First-principles data

[GGA-PBE] ordered SrHf0.5Zr0.5O3 (P4/mmm): enthalpy of formation = -3.32 eV atom⁻¹